Computed values

crystal	space group	method	remark	result	observed
tetragonal Li₂MgGeTe₄	I4̄2m	r2SCAN+rVV10	-	calculated density 4.24 g/cm3; decomposition energy (negative if stable) 33 meV atom⁻¹; cohesive energy (E_coh) 3.09 eV per atom	-
tetragonal Li₂Mg₅Ga₄Te₁₂	I4̄	DD-RSH-CAM with spin-orbit coupling	-	calculated bandgap difference (lowest direct − fundamental, DD-RSH-CAM) 0.01 eV	-
cubic Na₂HgTe	Fm3̄m	r2SCAN+rVV10	-	calculated density 5.83 g/cm3; decomposition energy (negative if stable) 64 meV atom⁻¹; cohesive energy (E_coh) 2.14 eV per atom	-
monoclinic NaReO₃(100) surface	P2₁/m	DFT (r2SCAN)	-	r2SCAN-calculated energy of nondissociative adsorption of H₂ -0.11 eV	-
trigonal La₅Ge₂As₂	P3̄m1	r2SCAN+D4	-	cell volume per atom 33.2 Å³ per atom	-
monoclinic LaWN₃	C2/c	hybrid DFT (HSE06)	-	cell volume per atom 16.6 Å³ per atom	-
orthorhombic Cu₂MoO₄	Fddd	hybrid DFT (HSE06)	-	calculated E_g 2.54 eV	-
trigonal CuPt₂Se₆	P3̄1m	r2SCAN+D4	-	net magnetization 0.00 μB/atom	-
rock-salt BaO	Fm-3m	DFT (LDA)	-	bulk modulus B 86 GPa	bulk modulus 73.97 GPa (rock salt, 296 K, adiabatic, Hill average of single-crystal constants, ultrasonic pulse)
monoclinic Ca₁₆BiSi₇O₃₁F	Cm	r2SCAN, harmonic	-	r2SCAN frequency of the lowest optical mode at Γ (negative values denote imaginary frequencies) 64 cm^-1; r2SCAN wavenumber of the highest optical mode at Γ excluding the non-analytical term 964 cm^-1; r2SCAN frequency of the softest cell-doubling mode (imaginary shown as negative) 46 cm^-1; r2SCAN most negative phonon frequency (0 if no imaginary modes) 0 cm^-1; ω_max (r2SCAN) 1003 cm^-1; average phonon frequency (r2SCAN) 397 cm^-1	-
orthorhombic V₂IrB₂	Pnnm	DFT (r2SCAN)	-	E_form -0.76 eV per atom	-
triclinic Mn₂GeSi₄O₁₂	P1	r2SCAN+U+rVV10	-	site magnetic moment (max.) 4.14 Bohr magnetons; magnetisation μ_0M 0.00 T; magnetic energy difference ΔE = E_other − E_FM (lowest-energy other order) -39 meV per magnetic atom	-
monoclinic NaLiCaZrF₈	C2	hybrid DFT (HSE06)	-	calculated smallest direct gap 8.62 eV; calculated density 3.50 g/cm3	-
CsK4Zr8W52Bi8	P4/mmm	r2SCAN+rVV10	the magnetic order is undecided	site magnetic moment (max.) 0.09 Bohr magnetons; magnetisation μ_0M 0.00 T; absolute DOS spin polarization at E_F 1 %	-
cubic Hf₃Re₃N	Fd3̄m	DFT-PBEsol	-	bulk modulus B 247 GPa	-
trigonal BaSr₂Mg₆N₆	P3̄1m	r2SCAN+rVV10	-	cell volume per atom 14.7 Å³ per atom	-